DFT results

At the HISS level, an In vacancy near the In-terminated InP(001)/Al₂O₃ interface (0.2 Å into the InP from interface 1, the upper cation-terminated (001) face of InP against Al₂O₃, site bonded to 3 O + 2 P) (remark: one site in one model; a metastable level in HSE06; the defect moves or rebonds away from this site; includes a wider rearrangement of the stack; the same calculation in HSE06 missed its lab check) shows a transition level above valence band of InP (+2/+1) of 0.19 eV.